| compound | symmetry | system | functional | DOS near E_F (about ±0.4 eV) [states/eV per atom] |
|---|---|---|---|---|
| Ba2Ga3Al4Ge | P-4m2 | neutral Ga self-interstitial, 40-atom cell | optB88-vdW | 0.298 |